- SiH3CH3 on nickel-terminated δ-Ni2Si(100) (axes b < a < c) with a pre-existing CO coverage of 5.7 per nm², A = 1.05 nm²: optB88-vdW//rev-vdW-DF2 (remark: the same calculation in rev-vdW-DF2 missed its lab check on clean surfaces; the layer rearranges into a higher form than its reference, and a lower one may exist; it may split as it lands) change in adsorption energy from the clean surface (positive if weaker) 0.33 eV
- OH-terminated AlN(0001) with H2O replacing OH on one in four of the top Al atoms, Cl atom (bonded to Si; accepting 2 H bonds from O; one of 2 alike) of intact adsorbed SiH2Cl2, coverage = 1.00/nm2: r2SCAN ΔSCF on r2SCAN+rVV10 geometries (remark: not checked against measurements; the slab has an unscreened polarization field; the surface is metastable, as it has a lower form; at best metastable, as a reacted form is lower; a bond of the surface opens) core-level Cl 2p3/2 binding-energy shift (relative to Cl bonded to Si in gaseous SiH2Cl2) -3.27 eV, initial-state part of the Cl 2p3/2 shift (relative to Cl bonded to Si in gaseous SiH2Cl2) -1.77 eV, final-state (screening) part of the Cl 2p3/2 shift (relative to Cl bonded to Si in gaseous SiH2Cl2) -1.50 eV
- reaction Ti(N(CH3)2)2Cl2* + SiH3* → Ti(N(CH3)2)2Cl* + SiH3Cl* on Si-terminated C49-TiSi2(021) (axes a < c < b): harmonic transition-state theory on RPBE//rev-vdW-DF2 log10 of the forward rate constant in s⁻¹ (200 °C, per site at unit coverages) 0.8, log10 of the forward rate constant in s⁻¹ (300 °C, per site at unit coverages) 2.9, log10 of the forward rate constant in s⁻¹ (400 °C, per site at unit coverages) 4.3, log10 of the backward rate constant in s⁻¹ (300 °C, per site at unit coverages) 8.2
- reactant complex of the gas-phase abstraction Rh(EtCp)(CO)2 + F → Rh(cyclo[C(CH2CH2)CHCHCHCH])(CO)2 + HF, S = 1/2: r2SCAN-D4//ωB97X-D3(BJ) (remark: not checked against measurements) enthalpy at 298 K relative to the separated reactants -201.6 kJ/mol
- the gas-phase dissociation PtCl2(PMe3) → PtCl(PMe3) + Cl: ωB97M-V//ωB97X-D3(BJ) (remark: not checked against measurements; includes a large, rough spin-orbit shift) bond dissociation energy at 0 K 3.34 eV
- bilayer of ZrSSe (S-Zr-Se from the bottom) sliding from AbC AcB to AbC BaC stacking, atomic planes listed from the bottom, A/B/C for anions and a/b/c for cations: HSE06-D3(BJ) on r2SCAN+rVV10 geometries (remark: not checked against measurements) change in the electrostatic potential step (vacuum above minus below) -60.6 mV, switchable 2D polarization (half the magnitude of the change in the vertical dipole per area) 0.268 pC/m
- bare Ta(110) surface, ordered monolayer of the phosphonic acid C7H9O3P (R-PO(OH)2 → RPO3H* + ½ H2, R = benzyl), coverage 3.72 molecules nm⁻², 2 per surface cell: rev-vdW-DF2 (remark: not checked against measurements) reaction energy per molecule (from the uncoated surface and the gas, negative if favourable) -3.53 eV, reaction energy per area (from the uncoated surface and the gas, negative if favourable) -13.1 eV/nm², work function of the uncoated surface 4.98 eV
- amorphous Ga-Zn-O with Ga:Zn = 1:2, O atom (bonded to 4 Zn; to 5 Zn without the defect; 2.89 Å from the defect) at an O vacancy (charge +2; the missing O was bonded to 1 Ga and 3 Zn; nearest metals Ga at 2.1 Å, Zn at 2.4 Å, Zn at 2.4 Å, Zn at 2.6 Å and Zn at 3.3 Å): LAK on r2SCAN geometries (remark: such values missed their lab check; a learned potential made the glass; includes a lasting rearrangement of the glass) quadrupole coupling C_Q of ¹⁷O 2.24 MHz
- clean Ir(111) surface, Br atom (bonded to Ti, and to Ir of the surface; one of 3 alike) of intact adsorbed TiBr4, coverage = 0.98/nm2: r2SCAN on r2SCAN+rVV10 geometries Bader charge of Br (ground state) -0.39 e, Bader charge of Br (with the core hole, counting its charge) 0.05 e, adsorbate's gain of Bader electrons with the core hole (which overstates the charge transfer) 0.68, range of the initial-state Br 3d5/2 shifts over the like atoms (highest less lowest) 0.10 eV
- perovskite-type PbTiO3, film orientation: (111), biaxial strain: -2%, SG: P1: r2SCAN+rVV10 (remark: not checked against measurements; functionals give different space groups; one mode may be slightly unstable) share of O in the valence band edge 0.66, share of Pb in the valence band edge 0.33, share of Ti in the conduction band edge 0.94, share of O in the conduction band edge 0.06
- ZnS [F-43m], N on S's site at the Zn core of the 30° Shockley partial, Burgers vector 1/6⟨112⟩, line along ⟨110⟩, glide plane (111), core structure: glide set, unreconstructed, one defect per 15.2 Å of line: HSE06 on r2SCAN geometries (remark: not checked against measurements) most stable charge state (at the core, Fermi level at mid-gap) -1 e, most stable charge state (in the bulk, Fermi level at mid-gap) -1 e, transition level above the bulk valence band (0/-1, in the bulk) 0.15 eV
- gas-phase ligand-exchange reaction RuH(O)F3 + AlH3 → RuH2(O)F2 + AlH2F: PW6B95-D3(BJ)//ωB97X-D3(BJ) (remark: not checked against measurements; a species has a lower, rearranged form) reaction enthalpy at 298 K -223.7 kJ/mol
- O vacancy plus H close to the interface between amorphous HfO2 and a MoS2 monolayer, 1.1 Å from interface 1 on the amorphous HfO2 side: r2SCAN+rVV10 (remark: one site in one model; the defect moves or rebonds away from this site; a lower structure may be missing; the passivant doesn't stay bonded at the defect; includes a wider rearrangement of the stack; not checked against measurements) binding energy (positive if bound) relative to a free H atom (charge +2 before and after) -1.13 eV, binding energy (positive if bound) relative to a free H atom (Fermi level at the VBM of monolayer MoS2) 4.26 eV, binding energy (positive if bound) relative to a free H atom (Fermi level at mid-gap of monolayer MoS2) 3.39 eV, binding energy (positive if bound) relative to a free H atom (Fermi level at the CBM of monolayer MoS2) 2.53 eV
- clean Si-Co-Si trilayer-terminated CoSi2(111), surface Si atom (bonded to 3 Co and Si, and to O of the adsorbate; 0.6 Å above the adsorbate-free surface's top heavy atom) beside intact adsorbed RuO4, coverage = 0.91/nm2: r2SCAN+rVV10 (remark: partly dissociated, with a bond stretched by over 18%; may be in another magnetic state; at best metastable, as a reacted form is lower; a bond of the surface opens) shortest bond length Si-Co 2.31 Å, longest bond length Si-Co 2.38 Å, bond length Si-Si 2.52 Å, bond length Si-O (to the adsorbate) 1.61 Å
- vacancy-compensated Gd-doped Pca2₁ Hf0.5Zr0.5O2, Gd on 12.5% of cation sites and vacancies on 3.12% of O sites, coherent with the (001) plane of the polar phase at +2% biaxial strain, in its own most stable orientation, one SQS supercell (Hf14Zr14Gd4O62): LDA (remark: not checked against measurements) shortest edge of the pseudocubic cell 4.982 Å, middle edge of the pseudocubic cell 5.144 Å, longest edge of the pseudocubic cell 5.310 Å
- MoOCl4* + SiCl3* → MoOCl3* + SiCl4* on the Mo/Si-terminated tetragonal MoSi2(110) surface: harmonic transition-state theory on rev-vdW-DF2 (remark: this method missed its lab check on barriers) log10 of the forward rate constant in s⁻¹ (200 °C, per site at unit coverages) 5.7, log10 of the forward rate constant in s⁻¹ (300 °C, per site at unit coverages) 6.9, log10 of the forward rate constant in s⁻¹ (400 °C, per site at unit coverages) 7.8, log10 of the backward rate constant in s⁻¹ (300 °C, per site at unit coverages) 4.3
- the gas-phase ligand exchange WOF4 + SiCl(CH3)3 → WOClF3 + SiF(CH3)3: ωB97X-D3(BJ) W-F distance (reacting bond in the first reactant) 1.85 Å, W-F Mayer bond order (reacting bond in the first reactant) 1.02, Hirshfeld charge on the W in the first reactant 1.01 e, Si-Cl distance (reacting bond in the second reactant) 2.08 Å, Si-Cl Mayer bond order (reacting bond in the second reactant) 1.09, Hirshfeld charge on the Si in the second reactant 0.39 e
- Cr at the Σ13 (31-40)[0001] symmetric tilt grain boundary in hcp Ru, one solute atom per 0.83 nm²: PBEsol (remark: the same calculation in r2SCAN missed its lab check) segregation energy from a substitutional site in bulk Ru (negative if bound) (most stable site) -0.45 eV
- clean W(110) surface, W atom (in ClOW; bonded to O and Cl, and to 3 W of the surface) of reacted WOCl4 (split into ClOW (on W) and 3 × Cl (on W)), coverage = 0.88/nm2: r2SCAN on r2SCAN+rVV10 geometries (remark: other products may be lower) Bader charge of W (ground state) 0.73 e, Bader charge of W (with the core hole, counting its charge) 0.34 e, adsorbate's gain of Bader electrons with the core hole (which overstates the charge transfer) 1.29
- interstitial Cl in the subsurface of Co/Si-terminated CoSi(100), Cl coverage of 1.3 atoms/nm², most favorable site 2.15 to 4.3 Å beneath the surface: rev-vdW-DF2 (remark: metastable, as a structure with a displaced host atom lies over 1 eV lower) height of Cl above the clean surface's top atoms -3.29 Å, distance from Cl to the nearest Co 1.97 Å, distance from Cl to the nearest Si 2.09 Å, Bader charge of Cl -1.02 e
- Ru diffusion along the coincidence interface of Cu(111) with Ti(0001), matched at 4:3 surface cells, rotated by 30°, Ti strained by -0.6% and -0.6%: r²SCAN (remark: this method missed its lab check; an idealized interface; metastable, as the host can rebuild around the defect; the defect probably lies lower away from the interface) segregation energy from its most stable site in bulk Cu (negative if bound) -1.17 eV
- bixbyite yttria, complex of Hf incorporated on the Y sublattice and a missing O atom (Hf_Y–v_O), most stable geometry for each charge state: HSEsol (remark: the supercell may bias an open shell's anisotropy; not checked against measurements) lowest principal value of the elastic dipole (positive if it expands the crystal) (charge 0) -6.7 eV, middle principal value of the elastic dipole (positive if it expands the crystal) (charge 0) -4.2 eV, highest principal value of the elastic dipole (positive if it expands the crystal) (charge 0) -2.3 eV
- NiSi (nickel monosilicide) [Pnma, #62], random distribution of In on the Si sublattice, Si-site fraction 24%, overall site fraction 12.0/100, no phonons, direction-averaged: r2SCAN + Kubo-Greenwood on PBEsol geometries (remark: a cell changed shape, which a film might not allow) residual resistivity 54.7 μΩ cm, residual resistivity per defect concentration 4.6 μΩ cm per % of sites
- monolayer H-terminated Ge(110) (one H per top Ge atom) after uptake of a further 4.4 H atoms per nm², reaction H(g) → H(surface), cell area 1.36 nm²: HSE06//r2SCAN+rVV10 (remark: r2SCAN+rVV10 missed its lab check on metals; a rebuilt layer, which a real surface needn't reach) mean reaction energy (from zero up to this coverage) -2.09 eV
- B_C–H complex near the SiO2/4H-SiC(11-20) interface, 4H-SiC side, 2.2 Å from interface no. 1: r²SCAN (remark: one site in one model; shallow levels aren't counted) stable charge with the Fermi level at the VBM of 4H-SiC 1 e, stable charge with the Fermi level at the CBM of 4H-SiC 0.00 e
- amorphous HfO2 with 6.7 OH per nm², F atom (bonded to Si, and to Hf of the surface) of intact adsorbed SiMe3F, coverage 0.84 per nm²: HSE06 ΔSCF on r2SCAN+rVV10 geometries (remark: not checked against measurements; one small patch, and a learned potential made the glass) core-level F 1s binding-energy shift (relative to F bonded to Si in gaseous SiMe3F) -0.26 eV
- 2H-WSe2 [P63/mmc], Mo on W's site next to interstitial H, 2H polytype, at the measured lattice, charge 0, C2v symmetry, local vibrational mode: the 2nd highest of 3: HSE06 harmonic wavenumber (72-site cell, one k-point) 1192 cm-1
- 4H-SiC(0001) passivated with one OH group per surface silicon, band of the Si-C stretch of CH3 bonded to Si (mixed with the rock of CH3 bonded to Si; 2 modes per cell) at the reacting site after the step O-H* + SiMe3(NMe2) → O-SiMe3* + HNMe2, simulation cell of 1.0 nm²: r2SCAN+rVV10 (remark: not checked against measurements; an idealized termination; the product may have lower forms) infrared intensity (per cell, field normal to the surface) 0.1 km/mol
- hydroxylated (001) surface of monoclinic ZrO2 with 7.5 bridging OH groups per nm², C atom (in C12H29N3Ta; bonded to 2 H, N and C; one of 4 alike) of the adsorbed product of the step O-H* + Ta(NtBu)(NEt2)3 → O-Ta(NtBu)(NEt2)2* + HNEt2, coverage = 0.93/nm2: r2SCAN on r2SCAN+rVV10 geometries (remark: the product may have lower forms) Bader charge of C (ground state) 0.37 e, Bader charge of C (with the core hole, counting its charge) -0.76 e, adsorbate's gain of Bader electrons with the core hole (which overstates the charge transfer) 0.15, range of the initial-state C 1s shifts over the like atoms (highest less lowest) 0.42 eV
- lone Ar atom on free-standing graphene missing two adjacent carbon atoms: rev-vdW-DF2 on r2SCAN+rVV10 geometries (remark: r2SCAN+rVV10 missed its lab check on the few such cases measured) adsorption energy (in its physisorption well, negative if bound) -0.098 eV
- Rh (rhodium metal) [Fm-3m, #225], substitutional Ti-Ti pair on Rh sites, 108-site supercell, pair separation 4.67 Å, lattice-site separation 4.66 Å, 2 common host neighbors: r²SCAN (remark: this method missed its lab check on indium's pairs in Cu and Ag; the interaction reaches far, so further shells and periodic images may matter) binding energy (positive if they attract) -0.094 eV
- amorphous In-Ga-O with In:Ga = 1:5, O atom (bonded to 1 In and 2 Ga; 3.73 Å from the defect) at interstitial H (charge -1; as a hydroxyl; nearest metals Ga at 2.5 Å, Ga at 2.6 Å, Ga at 2.8 Å, Ga at 3.0 Å and Ga at 3.2 Å): HSE06 on r2SCAN geometries (remark: such values missed their lab check; a learned potential made the glass; metals trap two of the electrons, and in HSE06 such forms are almost never as stable as charge +1; includes a lasting rearrangement of the glass) quadrupole coupling C_Q of ¹⁷O 5.00 MHz